Calculated properties

Task: estimate the optB88-vdW//rev-vdW-DF2 result for surface decomposition of CH2CHCHCH2* to CH2CHCHCH* + H* on the Si termination of tetragonal-phase MoSi2(112) (remark: the same calculation in rev-vdW-DF2 missed its lab check).
Answer: activation barrier relative to the adsorbed reactant 1.68 eV and saddle-point energy with respect to the gaseous reactant -0.59 eV

Q: What does RPBE//rev-vdW-DF2 give for the reaction SiF3I* → SiF3* + I* on Si-terminated C49-TiSi2(021) (axes a < c < b) (remark: the reactant is unbound in this method, so this means little)?
A: The activation barrier relative to the adsorbed reactant is 0.61 eV.

Task: estimate the RPBE//rev-vdW-DF2 result for the elementary step *ZnBr → *Zn + *Br on Mo(110).
Answer: activation barrier relative to the adsorbed reactant 0.05 eV

Task: estimate the rev-vdW-DF2 result for IrCl(CO)2* → IrCl(CO)* + CO* on Ir(111) (remark: this method missed its lab check).
Answer: activation barrier relative to the adsorbed reactant 0.41 eV

Task: estimate the RPBE//rev-vdW-DF2 result for the reaction C6H6* → cyclo[CCHCHCHCHCH]* + H* on Ru(10-15).
Answer: activation barrier relative to the adsorbed reactant 0.72 eV and saddle-point energy with respect to the gaseous reactant -0.21 eV

Q: What does rev-vdW-DF2 give for RhCl(PF3)* → RhCl* + PF3* on CO/Rh(111) (CO precoverage = 4.0 nm⁻²) (slab cell with a surface area of 1.01 nm²) (remark: this method missed its lab check on clean surfaces' barriers)?
A: The activation barrier relative to the adsorbed reactant is 0.49 eV, the reverse barrier referenced to the products adsorbed separately is 0.56 eV and the change in apparent activation energy relative to the clean surface, both measured from the gas phase is 0.23 eV.

Q: What does RPBE//rev-vdW-DF2 give for the reaction cyclo[CH(SiCl3)CHCHCHCH]* → (Cp)* + SiCl3* on Ni-terminated δ-Ni2Si(100) (axes b < a < c)?
A: The activation barrier relative to the adsorbed reactant is 1.67 eV and the saddle-point energy with respect to the gaseous reactant is 0.85 eV.

Task: estimate the rev-vdW-DF2 result for Ta(NH)* + CH3OH* formation from Ta(CH3OH)(NH)* on the (10-11) plane of ε-TaN with a terminating N layer (remark: this method missed its lab check).
Answer: activation barrier relative to the adsorbed reactant 1.10 eV

Task: estimate the optB88-vdW//rev-vdW-DF2 result for the dissociation of SiH2Cl2* into SiH2Cl* and Cl* on the Si-terminated TiSi(210) surface (lattice parameters b < c < a) (remark: the same calculation in rev-vdW-DF2 missed its lab check; it probably has a faster way to split).
Answer: activation barrier relative to the adsorbed reactant 0.16 eV and saddle-point energy with respect to the gaseous reactant -1.29 eV

Q: What does r2SCAN+rVV10//rev-vdW-DF2 give for CH3CHNCH3(ads) → CH3CNCH3(ads) + H(ads) on Al-terminated RuAl(100) (remark: the same calculation in rev-vdW-DF2 missed its lab check)?
A: The activation barrier relative to the adsorbed reactant is 0.47 eV and the saddle-point energy with respect to the gaseous reactant is -0.86 eV.

Q: What does RPBE//rev-vdW-DF2 give for the reaction CHCHCHCHCCH* → CHCHCH* + CHCCH* on Si-terminated PtSi(011) (axes b < a < c)?
A: The activation barrier relative to the adsorbed reactant is 1.63 eV.

Q: What does rev-vdW-DF2 give for the decomposition of chemisorbed or physisorbed Hf(NH2)I2 to surface-bound Hf(NH)I2 and H on Hf/N-terminated HfN(100) (remark: this method missed its lab check; the program warned about an electronic state; the barrier may be too low, as DFT didn't follow the whole path)?
A: The activation barrier relative to the adsorbed reactant is 0.63 eV.